At the DFT-PBEsol level, the band of the O-H stretch of weakly hydrogen-bonded OH bonded to Si (the higher in wavenumber of 2 such; 2 modes per cell) at the reacting site before the step O-H* + Si(nPr)(OMe)3 → O-Si(OMe)3* + C3H8 on α-cristobalite SiO2(101) with 4.9 single silanols per nm² (1.6 nm² cell) shows a mean bond length ⟨r⟩ of the stretching bonds of 0.979 Å.